Calculated properties

r2SCAN+rVV10 predicts that HfZrMn2Rh2Ge2 (P-4m2, tetragonal) (remark: doubtful: it includes the strain energy of another functional's geometry) has an alloy formation enthalpy from the F-43m parent compounds ZrMnRhGe and HfMnRhGe of -0.265 meV/atom.